Computed values

With EAM (force field), we obtain for TiTa₃Co₈ in P3m1, No. 156 a volume of 13.0 Å³/atom.

Calculations on NiPtTe2 in P-3m1 with PBE yield a volume of 20.4 Å³/atom.

With PBE, we obtain for defect chalcopyrite zinc indium telluride a volume of 35.7 Å³/atom.

Calculations on Fe₂Mo in P6₃/mmc, No. 194 with PBE (remark: doubtful) yield a volume of 12.2 Å³/atom.